First-principles data

With HSE06+D3, we obtain for In3GaSe4 (R3m) (-1% biaxial strain in the (0001) plane) a lattice constant a of 3.914 Å, a lattice constant c of 52.04 Å, a density of 5.268 g/cm³, a mean distance to the nearest neighbour of 2.588 Å, a shortest distance from In to its first shell of neighbours of 2.613 Å and a longest distance from In to its first shell of neighbours of 2.785 Å. With PBEsol, we obtain for Co5Al7 (Amm2) a lattice constant a of 3.584 Å, a lattice constant b of 5.332 Å, a lattice constant c of 15.68 Å, a density of 5.359 g/cm³, a mean distance to the nearest neighbour of 2.425 Å and a shortest distance from Al to its first shell of neighbours of 2.349 Å. Calculations on TaNb2MoCo8 (No. 156) with PBEsol yield a lattice constant a of 4.684 Å, a lattice constant c of 7.627 Å, a density of 10.71 g/cm³, a mean distance to the nearest neighbour of 2.455 Å, a shortest distance from Mo to its first shell of neighbours of 2.735 Å and a longest distance from Mo to its first shell of neighbours of 2.855 Å. Calculations on Ga8As3Sb5 (P3m1) with r2SCAN yield a lattice constant a of 4.206 Å, a lattice constant c of 27.73 Å, a density of 5.436 g/cm³, a mean distance to the nearest neighbour of 2.549 Å, a shortest distance from Sb to its first shell of neighbours of 2.608 Å and a longest distance from Sb to its first shell of neighbours of 2.672 Å.